Simulation summary

| Compound | Symmetry | Case | Method | Remark | Result |
|---|---|---|---|---|---|
| Y6CuBi2 | P31m | Sn on the Bi site (Sn_Bi), substituted fraction x = 1/6 | r2SCAN | - | spin polarization ratio near the Fermi energy 13.10 %; largest atomic spin magnetic moment 0.547 μ_B |
| Na4MoN2SO | P1 | - | r2SCAN | - | effective mass of electrons 1.40 mₑ |
| BaAg4As2 | P42/mnm | Si substituting for As, 1 in 8 | r²SCAN+SOC | doubtful: it includes the strain energy of another functional's geometry | ΔE_sub 1.14 eV |
| Mg2GaSbN4 | Pmc21 | - | optPBE-vdW | doubtful | reciprocal of the direction-averaged inverse hole effective mass 1.540 mₑ |
| ScZrRuFe | F-43m | Ta substituting for Zr, 1 in 8 | r2SCAN | doubtful | D(E) averaged from about 0.4 eV below to about 0.4 eV above E_F 0.612 states/eV per atom |
| Sn2Ge9Si | P3m1 | Al on the Sn site (Al_Sn) (site 1 of 2), substituted fraction x = 1/8 | LDA | doubtful: it includes the strain energy of another functional's geometry | ΔE_sub -0.18 eV |
| alpha-Mg2C3(100) slab | - | t_film = 7.9 Å | TASK | - | IP 4.42 eV |
| InGa5P2As4 | Pm | - | r2SCAN | - | volumetric mass density 5.015 g/cc; mean nearest-neighbour distance 2.422 Å; a 6.947 Å; cell length b 4.003 Å; length of lattice vector c 9.825 Å; angle between the a and c axes of the conventional cell 90.02 degrees |
| CuSiO3 | Pmma | Ti on the Si site (Ti_Si), 25% Ti-doped | r²SCAN+rVV10 | not the ground state | computed gap between the highest occupied and lowest unoccupied levels 1.310 eV |
| ordered Hf0.75Ti0.25S2 | R-3m | - | PBEsol | - | formation energy -1.53 eV atom⁻¹ |
| HfTi2NbN4 | P4mm | C substituting for N (next to 1 Hf, 4 Nb and 1 Ti), 1 in 16 | r2SCAN | - | D(E) averaged from about 0.4 eV below to about 0.4 eV above E_F 0.398 states/eV per atom |
| Ba2InGaO5 | Cm | - | TASK | - | computed band gap 3.51 eV |
| SrTe | P63/mmc | (10-10) surface, 11.9 Å film | optPBE-vdW | doubtful: it includes the strain energy of another functional's geometry | surface formation energy 0.58 J/m2 |
| V8Ga2C3N3 | P-3m1 | Fe on the Ga site (Fe_Ga), 25% Fe-doped | r2SCAN | doubtful | D(E) averaged from about 0.4 eV below to about 0.4 eV above E_F 0.626 states/eV per atom; spin polarization ratio near the Fermi energy 8.84 %; total spin magnetic moment of the cell 3.154 μ_B; largest atomic spin magnetic moment 2.938 μ_B |
| rhombohedral Bi | - | substitutional Ag dopant (Ag_Bi), substituted fraction x = 1/32 | r2SCAN | - | a 4.504 Å; length of lattice vector c 12.28 Å; ⟨d⟩ from the doped site to its 6 NNs 3.186 Å; lattice volume change on a per-atom basis -2.259 % |
| HfZrTaTe2Se4 | Cm | - | r²SCAN+rVV10 | - | formation energy -1.13 eV atom⁻¹ |